Simulation summary

Q: What does r2SCAN+rVV10 give for a neutral In atom on Si's site in clean Si(001)-(2×1) under −1.5% biaxial strain (periodic surface cell, 2.29 nm²)?
A: The avg. In-host bond length (top atomic layer) is 2.54 angstrom, the average bond distance ⟨r⟩ to the surrounding host atoms for In in the second atomic plane is 2.67 angstrom, the mean length of the In atom's bonds to the host (in the third atomic layer (between the dimer rows)) is 2.56 Å, the mean length of the In atom's bonds to the host (in the third atomic layer (under a dimer row)) is 2.74 Å, the mean length of the In atom's bonds to the host (in the fourth atomic layer (between the dimer rows)) is 2.55 Å and the average In–host bond length for In in the sixth atomic layer is 2.52 angstrom.

Task: estimate the r2SCAN+rVV10 result for a neutral In atom on Si's site in clean Sb-terminated Si(001)-(2×1) (periodic surface cell, 2.36 nm²).
Answer: average bond distance ⟨r⟩ to the surrounding host atoms for In in the second atomic plane 2.70 angstrom, mean length of the In atom's bonds to the host (in the third atomic layer (between the dimer rows)) 2.57 Å, mean length of the In atom's bonds to the host (in the fourth atomic layer (between the dimer rows)) 2.56 Å, mean length of the In atom's bonds to the host (in the fourth atomic layer (under a dimer row)) 2.52 Å, average In–host bond length for In in the sixth atomic layer 2.54 angstrom and mean length of the In atom's bonds to the host (in the ninth atomic layer) 2.53 Å